DFT results

Crystal, Symmetry, System, Functional, Remark, Result
wurtzite AlN, P63mc, "Be on Al's site next to a vacancy of Al, charge -1, spin 3/2, about Cs symmetry, nucleus: Al with 4 N at 1.87 to 1.91 Å, 1.87 Å from the atom with the most spin, mean of 2 alike", PBEsol on HSE06 geometries, a state with opposed spins is lower; the ground state is unsure, spin-up minus spin-down electron count in the atom's Voronoi cell 0.004 electrons
"SiO2 on Si(001), model 3", -, "Si dangling bond (backed by three Si, a centre of the Pb family) near the interface, 0.9 Å into the Si from interface 1, total charge 0, reaction: Si-H + HF → Si-F + H2", DFT-r2SCAN, one path at one site in one model; not checked against measurements, "relative energy of the initial configuration (zero: neutral passivated defect alone + gaseous HF) -0.33 eV; transition-state energy E_TS referenced to the isolated neutral passivated dangling bond and HF(g) 1.20 eV; ΔE of reaction, isolated reactants to isolated products -0.97 eV"
chlorine-passivated Si(100)-2×1 surface with a single Cl on every dimer atom, -, "reacted SiCl2 (turned into Cl3Si (with Cl from the slab, on Si)), 0.85 nm⁻² coverage", r²SCAN on r²SCAN+rVV10 geometries, other products may be lower, adsorbate-induced vacuum level shift relative to the adsorbate-free surface -0.07 eV
monoclinic (P21/c) Hf0.5Zr0.5O2 with Li on 6.25% of the cation sites and compensating vacancies on 4.69% of the O sites, -, "stress-free, one quasi-random Hf15Zr15Li2O61 cell", DFT (LDA), not checked against measurements, shortest edge length of the pseudo-cubic unit cell 5.081 Å; median of the three pseudocubic lattice parameters 5.119 Å; largest pseudocubic lattice parameter 5.244 Å
an adatom of Ti on free-standing monolayer WS2 (2H) under 2% biaxial compression, -, -, dielectric-dependent range-separated hybrid r²SCAN, the same atoms are lower as another defect; such values missed their lab check, "(+1/0) CTL above the VBM 1.84 eV; (+1/0) CTL below the CBM 1.28 eV; Fermi-level position of the +1/0 charge-state transition, with the vacuum level as zero -4.51 eV; (0/-1) CTL above the VBM 2.87 eV; (0/-1) CTL below the CBM 0.26 eV; Fermi-level position of the 0/-1 charge-state transition, with the vacuum level as zero -3.49 eV"
"Sc- and Mo-codoped o-ZrO2 (Pca2₁), Sc at 12.5% and Mo at 6.25% of the cation sublattice", -, "fully relaxed Zr26Sc4Mo2O64 supercell, one special quasi-random structure", DFT-HSE06, not checked against measurements, theoretical VBM–CBM gap (counting any defect levels) 3.39 eV
ZnTe (F-43m) with I on 6.25% of the Te sites (1.1×10²¹ cm⁻³), -, "periodic array of neutral dopants, at the undoped r2SCAN+rVV10 lattice, no spin-orbit coupling", LAK on r²SCAN geometries, not checked against measurements, electron–dopant scattering potential (rms matrix element × cell volume) for states 1.03 Å⁻¹ apart and 0.39 eV from the band edge 29 eV Å³
"hydroxylated monoclinic HfO2(-111), with 2.3 terminal OH and 2.3 bridging OH per nm²", -, "band of the Mo-O stretch of O bonded to Hf and Mo (one mode per cell) at the reacting site after the step O-MoO2Cl* + H2O → O-MoO2(OH)* + HCl (earlier: MoO2Cl2 binds at O-H and loses Cl as HCl), 1.3 nm² cell", rev-vdW-DF2, the product may have lower forms, average length of the stretching bonds 1.792 Å
amorphous In-Ga-Zn oxide (In:Ga:Zn = 10:1:1), -, "O atom (bonded to 2 In and 1 Zn; 2.78 Å from the defect) at an O vacancy holding two H (charge 0; as two H on metals; the missing O was bonded to 2 Ga and 1 Zn; nearest metals Ga at 1.6 Å, Ga at 2.1 Å, Zn at 2.1 Å, Ga at 3.2 Å and In at 3.5 Å)", LAK on r²SCAN geometries, such values missed their lab check; a learned potential made the glass; includes a lasting rearrangement of the glass, ¹⁷O quadrupole coupling constant (C_Q) 2.42 MHz
HCO/Ru(0001) precovered with p-cymene at a density of 0.6 nm⁻², -, "1.59 nm² cell, cymene: p-cymene", optB88-vdW//rev-vdW-DF2, the same calculation in rev-vdW-DF2 missed its lab check on clean surfaces; an adsorbed state may be short-lived, "formation energy (gas-phase references: CH4, H2O, H2) 1.12 eV"
"In-Ga-Zn oxide (amorphous, 1:4:1 metal atomic ratio)", -, "Zn atom (bonded to 4 O and 1 H; to 4 O without the defect; 1.78 Å from the defect) at an O vacancy holding one H (charge -1; as H on metal; the missing O was bonded to 3 Ga and 1 Zn; nearest metals Ga at 1.5 Å, Ga at 1.8 Å, Zn at 2.2 Å, Ga at 2.4 Å and Zn at 3.4 Å)", DFT-r2SCAN, "such values missed their lab check; a learned potential made the glass; it may ionize in a larger cell; metals trap two of the electrons, and in HSE06 such forms are almost never as stable as charge +1", ⁶⁷Zn C_Q -26.3 MHz; asymmetry parameter η of the electric field gradient tensor 0.73
ZnTe (zinc telluride), "F-43m, No. 216", "stretched along [100], otherwise unconstrained", RPBE, -, true tensile stress at 1% strain 0.37 GPa; true tensile stress at 2.5% strain 0.98 GPa; true tensile stress at 5% strain 2.03 GPa; true tensile stress at 7.5% strain 3.10 GPa; true tensile stress at 10% strain 4.20 GPa; true tensile stress at 12.5% strain 5.29 GPa
Ru atom dissolved interstitially in amorphous Y2O3, -, "q = 0, cell-to-cell mean", DFT-r2SCAN, a learned potential made the glass, atoms-in-molecules charge of Ru in the pre-migration state 0.08 e; total magnetic moment in the initial state of migration 0.0 μ_B; Ru nearest-neighbor distance before migration 2.08 Å; E_strain of the glass (initial state of migration) -0.99 eV
layer of adsorbed AlF on aluminum-terminated NiAl (100), -, cell cross-section 1.0 nm^2, RPBE//rev-vdW-DF2, not checked against measurements; lies above a mixture of thinner and denser layers in rev-vdW-DF2, mean adsorption energy per adsorbate at 6.0 per nm² (negative values mean binding) -1.92 eV
bare W(110) surface, -, "C atom (bonded to H, 2 C and Ru; C-C 1.44 to 1.51 Å, C-Ru 2.15 Å; one of 2 alike) of intact adsorbed (benzene)(1,3-cyclohexadiene)ruthenium, 0.88 nm⁻² coverage", r²SCAN ΔSCF on r²SCAN+rVV10 geometries, "its lab check passed, but had no case like this; partly dissociated, with a bond stretched by over 18%", "binding energy of the C 1s photoemission line (zero at the Fermi level, calibrated using one measured line) 283.81 eV"
Al(CH3)2Cl adsorbed on the mixed aluminum/iridium-terminated (110) face of IrAl already covered with 2.9 CH2CHCH2 species per square nanometer, -, cell cross-section 1.02 nm^2, rev-vdW-DF2, -, net atoms-in-molecules (AIM) charge of the adsorbate 0.29 e; ΔΦ (after minus before adsorption) 0.42 eV; highest harmonic wavenumber of the adsorbate 3049 cm⁻¹
rhombohedral LAO, "R-3c, No. 167", "Ge interstitial defect (Ge_i), lowest-energy structure on the migration pathway", DFT-PBEsol, "rough, as the host's stress is far from linear; depends on the cell's size; a rival form or path lies close; not checked against measurements", "lowest eigenvalue of the elastic dipole tensor in charge state 0 (positive for lattice expansion) 24.8 eV; P_2 (q = 0), elastic dipole tensor eigenvalue with P_1 ≤ P_2 ≤ P_3 (positive for expansion) 31.7 eV; highest principal component of the elastic dipole tensor, P_max (charge state 0, positive for expansion of the host) 39.4 eV"
quartz (silicon dioxide), "P3221, No. 154", "Li–Mg complex (Li_i–Mg_Si), minimum-energy configuration at every charge state", DFT-HSE06, not checked against measurements, "change in defect formation energy at -1.5% volumetric strain under hydrostatic deformation, charge state -1, Fermi level at the VBM 76 meV; change in defect formation energy at +1.5% volumetric strain under hydrostatic deformation, charge state -1, Fermi level at the VBM -75 meV; change in defect formation energy at -2% biaxial strain in the (001) plane for charge state -1, with the Fermi level at the VBM 244 meV; change in defect formation energy at +2% biaxial strain in the (001) plane for charge state -1, with the Fermi level at the VBM -259 meV; formation energy at -1% strain under [100] uniaxial stress relative to the unstrained crystal, charge state -1, energetically most favourable orientation, Fermi level at the valence band maximum 8 meV; formation energy at +1% strain under [100] uniaxial stress relative to the unstrained crystal, charge state -1, energetically most favourable orientation, Fermi level at the valence band maximum -98 meV"
H interstitial in amorphous In-Ga-Zn-O (In:Ga:Zn = 1:1:2), -, "structure 4, 162 atoms per cell", HISS + transition-state theory with r²SCAN prefactors, "a learned potential made the glass; the activation energy is too high, to judge by measurements", "log10 of the diffusion prefactor in cm²/s (charge +1, 100 to 400 °C) -2.0"
corundum (aluminum oxide), -, "Y–N complex (YAl–NO), in the q = +1 charge state", DFT-r2SCAN, "such values missed their lab check, which had only other elements", "ΔE_B(Al 2p) w.r.t. perfect bulk (initial-state approx., 1 atom, 2.2 Å from defect center) 0.36 eV; ΔE_B(Al 2p) w.r.t. perfect bulk (initial-state approx., 1 atom, 2.3 Å from defect center) 0.33 eV; ΔE_B(Al 2p) w.r.t. perfect bulk (initial-state approx., 1 atom, 2.4 Å from defect center) 0.44 eV; ΔE_B(Al 2p) w.r.t. perfect bulk (initial-state approx., 1 atom, 3.7 Å from defect center) 0.43 eV; ΔE_B(Al 2p) w.r.t. perfect bulk (initial-state approx., 1 atom, 4.7 Å from defect center) 0.88 eV"
pristine Mo(110), -, "band of the bend of CH bonded to two C and two Mo (mixed with the C-C stretch of CH bonded to two C and two Mo; the 6th highest in wavenumber of 7 such; 4 modes per cell) at the reacting site before the step C5H5* + H* → CpH (earlier: CpH dissociates at a bond to H), supercell cross-section 1.1 nm²", rev-vdW-DF2, not checked against measurements, infrared intensity per cell for polarization perpendicular to the surface 1.4 km/mol
"borosilicate glass with four B for every 15 Si, containing one interstitial La atom", -, "q = +2, E_F = E_g/2 above the VBM, average of the lowest-energy sites of all cells", r²SCAN+rVV10 on r²SCAN geometries, not checked against measurements; the glass is a bond-switching model, E_sol (ref. bulk La) -0.61 eV; solution energy referenced to the isolated La atom -4.82 eV
zinc-blende gallium(III) arsenide, -, "Os substituting for Ga (OsGa), charge 0, spin 1/2, about C3v symmetry, nucleus: Os with 4 As at 2.38 to 2.40 Å, part of the defect and with the most spin", PBEsol on HSE06 geometries, sensitive to the k-mesh, spin-up minus spin-down electron count in the atom's Voronoi cell 0.402 electrons
wurtzite AlN in which Zn replaces 4.17% of the cations and O replaces 4.17% of the anions, -, "zero stress, one Al46Zn2N46O2 SQS supercell, coherent switching path through the planar layered-hexagonal structure", HSE06 on r²SCAN+rVV10 geometries, not checked against measurements, ferroelectric switching energy barrier 222.5 meV per formula unit